formula & space group & case & theory & remark & result \\
\hline
Mg5S3TeSe & Imm2 & - & DFT (LDA) & - & hole conductivity effective mass (directional harmonic mean) 0.386 mₑ \\
CdGeK2O4 & I-4, No. 82 & - & DFT-PBEsol & doubtful & hole conductivity effective mass (directional harmonic mean) 4.988 mₑ \\
Y3LaO6 & R-3 & - & DFT-PBEsol & - & hole conductivity effective mass (directional harmonic mean) 1.835 mₑ \\
HfTiSnS6 & R3 & sheet, 1 layer & DFT (LDA) & - & hole conductivity effective mass (directional harmonic mean) 0.235 mₑ \\
BrCl5KNa2Y & P1, No. 1 & - & DFT (r2SCAN) & doubtful & hole conductivity effective mass (directional harmonic mean) 3.309 mₑ \\
ordered In0.4Al0.2Ga0.4P0.8As0.2 & Cm, No. 8 & - & LMBJ & - & hole conductivity effective mass (directional harmonic mean) 0.399 mₑ \\
Cu2MgS2SiTe2 & Pmn2_1, No. 31 & - & DFT-PBEsol & - & hole conductivity effective mass (directional harmonic mean) 0.692 mₑ; excess enthalpy over a mechanical mixture of Pmn21 MgCu2SiS4 and Pmn21 MgCu2SiTe4 44.47 meV atom⁻¹ \\
Sr2Na4Se3S & Cm & - & PBEsol+D3(BJ) & - & hole conductivity effective mass (directional harmonic mean) 0.680 mₑ \\
LaInZnTe3 & P21/m & - & DFT-PBEsol & - & hole conductivity effective mass (directional harmonic mean) 0.499 mₑ; Voigt–Reuss–Hill shear modulus 15.06 GPa; Hill-averaged Young's modulus 37.24 GPa; Voigt-Reuss-Hill Poisson ratio ν_VRH 0.236; aggregate compressional wave velocity VP 2.739 km/s \\
Al4BaO8Pb & Pm, No. 6 & - & DFT (r2SCAN) & doubtful & hole conductivity effective mass (directional harmonic mean) 1.699 mₑ \\
BiSiTe3 & R-3, No. 148 & 2D sheet, 3-layer-thick film & DFT (LDA) & - & hole conductivity effective mass (directional harmonic mean) 0.685 mₑ \\
Cl3CsK2 & Immm, No. 71 & - & HSE12 & doubtful & hole conductivity effective mass (directional harmonic mean) 1.478 mₑ \\
Mg3S5SeZn3 & Cm, No. 8 & - & DFT (LDA) & - & hole conductivity effective mass (directional harmonic mean) 0.462 mₑ \\
Bi4Sb2SeTe8 & Cm, No. 8 & - & DFT (LDA) & - & hole conductivity effective mass (directional harmonic mean) 0.192 mₑ \\
F2O6P2Ti & P-3m1, No. 164 & 2D sheet, 2-layer-thick film & r2SCAN+D3(BJ) & - & hole conductivity effective mass (directional harmonic mean) 1.300 mₑ \\
Mg4SiGeO8 & P3m1 & - & DFT (LDA) & - & hole conductivity effective mass (directional harmonic mean) 3.579 mₑ; excess enthalpy over a mechanical mixture of P-3m1 Mg2SiO4 and P-3m1 Mg2GeO4 1.693 meV atom⁻¹ \\
ordered Si0.5Ge0.5C & Pmn2_1, No. 31 & - & hybrid DFT (HSE06) & - & hole conductivity effective mass (directional harmonic mean) 0.595 mₑ; excess enthalpy over a mechanical mixture of P42/mnm SiC and P42/mnm GeC 17.66 meV atom⁻¹ \\
Cl4NaOTa & C2/m, No. 12 & 2D sheet, layer number N = 1 & optB88-vdW & doubtful & hole conductivity effective mass (directional harmonic mean) 1.945 mₑ \\
Ba3AsPS8 & P3m1 & - & PBEsol+D3(BJ) & doubtful & hole conductivity effective mass (directional harmonic mean) 0.582 mₑ \\
ordered Sr0.5Ca0.5Ge2O5 & P1, No. 1 & - & DFT (LDA) & - & hole conductivity effective mass (directional harmonic mean) 2.616 mₑ; excess enthalpy over a mechanical mixture of P-1 CaGe2O5 and P-1 SrGe2O5 3.032 meV atom⁻¹ \\
ClH2La & R-3m, No. 166 & - & r2SCAN+D4 & - & hole conductivity effective mass (directional harmonic mean) 0.517 mₑ \\
RaS2 & C2/c, No. 15 & - & DFT (r2SCAN) & doubtful & hole conductivity effective mass (directional harmonic mean) 1.585 mₑ \\
HfS9SeSn4 & Cm, No. 8 & - & HSEsol & doubtful & hole conductivity effective mass (directional harmonic mean) 0.470 mₑ \\
BaCuO4 & P-1 & - & DFT-PBEsol & doubtful & hole conductivity effective mass (directional harmonic mean) 2.707 mₑ \\
S3SeSnZr & Pmn2_1, No. 31 & - & r2SCAN+D3(BJ)-ATM & - & hole conductivity effective mass (directional harmonic mean) 1.017 mₑ \\
I5K2Mn & I4mm, No. 107 & - & DFT (r2SCAN) & doubtful & hole conductivity effective mass (directional harmonic mean) 0.934 mₑ \\
AuBr7Cs2 & I4/mmm, No. 139 & - & hybrid DFT (HSE06) & doubtful & hole conductivity effective mass (directional harmonic mean) 0.937 mₑ \\
GeSSe & P2_1/c, No. 14 & - & r2SCAN+D3(BJ) & - & hole conductivity effective mass (directional harmonic mean) 0.598 mₑ \\
Cl5Fr2OTa & I4mm, No. 107 & - & DFT-PBEsol & doubtful & hole conductivity effective mass (directional harmonic mean) 1.925 mₑ \\
PtS6Sn2 & C2/m, No. 12 & - & r2SCAN+rVV10 & - & hole conductivity effective mass (directional harmonic mean) 0.842 mₑ \\
ordered Hg0.4Zn0.6S0.6Te0.4 & Cm, No. 8 & - & DFT (r2SCAN) & doubtful & hole conductivity effective mass (directional harmonic mean) 0.468 mₑ \\
RbSe3 & P-1, No. 2 & - & DFT-PBEsol & doubtful: it relaxed to a cell whose proportions differ from the given one's by over 8% & hole conductivity effective mass (directional harmonic mean) 1.419 mₑ \\